Computed values

DFT (r2SCAN) predicts that an In atom (neighbours O at 2.05, 2.11, 2.13, 2.17, 2.42 and 2.43 Å; nearest metal Ga at 3.10 Å; 5.82 Å from the defect) at an O vacancy holding one H (charge 0; as H on metal; the missing O was bonded to 2 In, 1 Ga and 1 Zn; nearest metals Zn at 1.9 Å, Ga at 1.9 Å, In at 2.0 Å, In at 2.4 Å and Zn at 3.2 Å) in melt-quenched amorphous InGaZnO₄ (quench rate 3 K/ps) (remark: a learned potential made the glass; it may ionize in a larger cell; this form is never the stable one in HSE06) has an atomic s spin population ρs in the PAW sphere of 0.003 electrons, an atomic p spin population (PAW sphere) of 0.002 electrons and a net spin of d character in the atom's projector augmented-wave sphere of 0.001 electrons.